DFT results

Crystal & Space group & Theory & Remark & net magnetization [μB/atom] \\
\hline
ordered CuTe$_{0.75}$Se$_{0.25}$ & Pmn2$_1$ & r²SCAN & - & 0.00 \\
calcium copper cobalt oxide (Ca$_{15}$Cu$_{16}$CoO$_{32}$) & C2/m & r²SCAN+U & - & 0.05 \\
tantalum tungsten germanide (Ta$_{18}$WGe$_{11}$) & C2 & r²SCAN & - & 0.00 \\
RuTe8S7O32 & P1 & r²SCAN & the magnetic order is undecided & 0.04 \\
O$_5$PSb & C2/c & HSE & - & 0.00 \\
AgNO$_2$ & Imm2 & r²SCAN+rVV10 & - & 0.00 \\
Ag2(ClO4)(SCN) & C2/c & HSE & - & 0.00 \\
manganese platinum selenide (MnPt$_2$Se$_6$) & C2/m & r²SCAN+rVV10 & the magnetic order is undecided & 0.35 \\
AsGeRh$_2$ & Pmc2$_1$ & r²SCAN & - & 0.00 \\
intermetallic Ba$_2$CuZn & P6$_3$/mmc & r²SCAN+rVV10 & - & 0.00 \\
BeCdSi2P4 & I-42m & HSE & - & 0.00 \\
NaH$_2$AsO$_4$·H$_2$O & P2$_1$/m & r²SCAN+rVV10 & - & 0.00 \\
BSTa$_2$ & P6$_3$/mmc & r²SCAN & - & 0.00 \\
dysprosium palladium germanide (DyPdGe) & Imm2 & r²SCAN & 4f moments left out & 0.00 \\
BLa$_4$O$_{10}$Sc$_4$ & C2/m & r²SCAN & - & 0.00 \\
intermetallic Th$_2$Os$_2$Ga & C2/c & r²SCAN+rVV10 & - & 0.00 \\
Ag24BiO4(PO4)7 & I23 & r²SCANh & - & 0.00 \\
hexagonal NbSi$_2$ & - & r²SCAN+rVV10 & - & 0.00 \\
intermetallic ScZr$_3$ & P6$_3$/mmc & r²SCAN+rVV10 & - & 0.00 \\
FeO$_5$SbSr & P$\bar{1}$ & r²SCAN & - & 0.00 \\
orthorhombic SeSn & Pnma & rev-vdW-DF2 & - & 0.00 \\
O$_9$S$_2$Zn$_3$ & P2$_1$/m & r²SCAN+rVV10 & - & 0.00 \\
strontium lutetium sulfide (SrLu$_2$S$_4$) & Pnma & r²SCAN & - & 0.00 \\
La3DyC8 & P4/mmm & r²SCAN & 4f moments left out & 0.00 \\
Tb4SiSe3 & I4/mmm & r²SCAN & 4f moments left out & 0.00 \\
intermetallic Ti$_4$Rh$_3$ & R$\bar{3}$ & r²SCAN & - & 0.00 \\
LaAl2Si2 & P-3m1 & r²SCAN+rVV10 & - & 0.00 \\
Sc7In8VSe16 & C2/m & HSEsol & - & 0.08 \\
zinc gallium sulfide (Zn$_{26}$GaS$_{27}$) & F$\bar{4}$3m & r²SCANh & the magnetic order is undecided & 0.01 \\
intermetallic ZrMo$_2$Al$_4$ & I4/mmm & r²SCAN & - & 0.00 \\
Ni10SnP3 & P-3m1 & r²SCAN & - & 0.00 \\
aluminum zirconium nitride (AlZr$_4$N$_3$) & P6$_3$/mmc & r²SCAN & - & 0.00 \\